Computed values

## BF₃ at the CH₃-terminated Si(111) surface, one CH₃ per topmost Si, intact molecule, surface coverage 0.87 nm^-2
r²SCAN+rVV10 results
remark: at best metastable, as a reacted form is lower in r2SCAN+rVV10
shortest nonbonded distance from adsorbate B to surface C: 2.90 Å
largest change in B-F bond length on adsorption: 0.003 Å